DFT results

1. monoclinic As$_{2}$BaSb in C2/m, no. 12: PBEsol+D3(BJ) mean density of states in a window of roughly ±0.4 eV centred on E$_{F}$ 0.163 states/eV per atom
2. Nb3Mo5CN7 in Pm, neutral C-on-N antisite (site 3 of 7), 32-atom cell: HSE06 mean density of states in a window of roughly ±0.4 eV centred on E$_{F}$ 0.230 states/eV per atom